compound & case & method & remark & C_Q(⁷¹Ga) [MHz] \\
\hline
InGaZnO$_{4}$ in the amorphous phase & Ga atom (bonded to 4 O at 1.84 to 1.90 Å), undefected host, quenched structure no. 4 & r2SCAN with semicore states & such values missed their lab check; a learned potential made the glass & -21.3 \\
a-InGaO (In:Ga = 1:5) & Ga atom (bonded to 4 O; to 5 O without the defect; 2.17 Å from the defect) at an O vacancy (charge 0; the missing O was bonded to 3 Ga; nearest metals Ga at 1.5 Å, Ga at 1.6 Å, Ga at 2.2 Å, Ga at 3.5 Å and Ga at 3.9 Å) & LAK on r2SCAN geometries & such values missed their lab check; a learned potential made the glass & -12.9 \\
Ga$_{2}$O$_{3}$ in the amorphous phase & Ga atom (bonded to 4 O; 3.60 Å from the defect) at interstitial H (charge -1; as H on metal; nearest metals Ga at 1.5 Å, Ga at 3.0 Å, Ga at 3.1 Å, Ga at 3.1 Å and Ga at 3.2 Å) & HSE06 on r2SCAN geometries & such values missed their lab check; a learned potential made the glass; usually not the lowest form at this charge & -25.0 \\
amorphous oxide with a metal composition of In:Ga:Zn = 1:2:1 & Ga atom (bonded to 4 O; 3.85 Å from the defect) at an O vacancy (charge 0; the missing O was bonded to 1 In, 2 Ga and 1 Zn; nearest metals Ga at 1.6 Å, In at 1.7 Å, Ga at 2.1 Å, Zn at 2.5 Å and Zn at 3.6 Å) & LAK on r2SCAN geometries & such values missed their lab check; a learned potential made the glass & -8.6 \\